DFT results

formula; symmetry; system; theory; remark; result; measured
ordered Hf0.5Ti0.5O2(100) slab; Pmma, No. 51; 3.9 Å film; HSE06; -; theoretical band gap 4.4 eV; Hf0.5Ti0.5O2 (orthorhombic, Pbcn): optical gap = 3.42 eV (film, annealed, indirect allowed transition, XPS Hf:Ti 0.38:0.62, optical absorption)
Ga5InP6; P3m1, No. 156; Ge_{Ga} (site 3 of 5), 1 in 15; LDA; doubtful; "net spin moment of the cell 0.200 μB; largest spin moment on one atom 0.021 μB"; -
Ni2Ti2GeSi(010) slab; P21/m, No. 11; 3.7 Å film; r2SCAN; -; density of states within about 0.2 eV of the Fermi level 0.751 states/eV per atom; -
BaClBr; P4/nmm; (100) surface, 12.3 Å film; rev-vdW-DF2; -; theoretical smallest direct gap 4.608 eV; -
TeSe5; P1, No. 1; -; PBEsol; -; mean distance from Se to its 2 nearest neighbours 2.498 Å; -
Ga2NAs; P3m1; neutral Ga vacancy (4-fold site), 36-atom cell; PBEsol; -; largest shift of a host atom 0.448 Å; -
Co7Fe9; Pm-3m, No. 221; Mn_{Fe} (next to 8 Fe), 1 in 18; PBEsol; -; substitution energy 0.5 eV; -
MoWS3Te; Pm, No. 6; two-dimensional (2D) nanosheet, 2 layers; r2SCAN+D3(BJ); doubtful; electron affinity 5.3 eV; -
NbSi3C4; P3m1, No. 156; substitutional vanadium impurity at the niobium site, 1 in 4; PBEsol; -; "density of states within about 0.4 eV of the Fermi level 0.259 states/eV per atom; spin polarisation near the Fermi level 6.26 %; net spin moment of the cell 2.367 μB; largest spin moment on one atom 0.843 μB"; -
ordered In0.25Ga0.75N; Amm2, No. 38; Pb_{Ga} (site 1 of 2), under -0.5% of biaxial strain in the (010) plane ({110} on the underlying cubic axes), 8.33% Pb; PBE; -; "lattice constant a 3.285 Å; lattice constant b 6.756 Å; lattice constant c 9.334 Å; mean distance from the doped site to its 4 nearest neighbours 2.268 Å; change in volume per atom 1.740 %"; -
Ti2HfCN2; Imm2; (010) surface, 4.3 Å film; PBEsol; -; work function 2.8 eV; -
MoNi; P4/mmm; (101) surface, 8.6 Å film; vdW-DF-cx; -; theoretical band gap 0.0 eV; -
La2ScInO6; P21/c; -; PBE; -; theoretical band gap 4.3 eV; -
ReWO6; P4/mmm, No. 123; Ta_{W}, 1 in 4; PBEsol; -; density of states within about 0.4 eV of the Fermi level 0.149 states/eV per atom; -
NiCo5; P2/m, No. 10; -; LDA; -; net moment 1.4 μB/atom; -
MoWS2Te2; Pm, No. 6; two-dimensional (2D) nanosheet, 2 layers; optB86b-vdW; -; density of states within about 0.2 eV of the Fermi level 0.256 states/eV per atom; -
MoVN2(11-20) slab; P-6m2, No. 187; 6.9 Å film; PBEsol; -; density of states within about 0.2 eV of the Fermi level 0.561 states/eV per atom; -
Nb2TaC3; R32, No. 155; -; LDA; -; "density of states within about 0.4 eV of the Fermi level 0.728 states/eV per atom; highest zone-centre vibration of the computed cell 544.2 cm⁻¹; energy of mixing from NbC and TaC in the P-6m2 structure -0.907 meV/atom"; -
ordered Ge1.5Si1.5N4; P-6, No. 174; C_{N} (next to 1 Ge and 2 Si), 1 in 24; PBE; -; "lattice constant a 7.909 Å; lattice constant c 3.030 Å; mean distance from the doped site to its 3 nearest neighbours 1.863 Å; change in volume per atom 0.885 %"; -
ordered Mg0.5Zn0.5O(11-20) slab; P3m1, No. 156; 9.8 Å film; PET-OMat-S (machine-learned potential); -; surface energy 1.1 J/m2; -
wurtzite CdTe; P63mc; (10-10) surface, 16.2 Å film; r2SCAN+D4; -; electron affinity 3.9 eV; CdTe (zinc blende, F-43m): electron affinity = 4.28 eV (300 K)
ordered Cd0.75Zn0.25Te; P-43m, No. 215; Se_{Te}, 1 in 16; PET-OMAD-S+D3(BJ) (machine-learned potential); -; substitution energy -0.4 eV; -
Co2PtNi9; P4/mmm; -; PBE; -; "lattice constant a 3.575 Å; lattice constant c 10.64 Å"; -
MgCuO2; I41/amd; neutral Mg vacancy, 32-atom cell, from the pure elements; PET-MAD-S 1.6 (machine-learned potential); -; defect formation energy 7.0 eV; -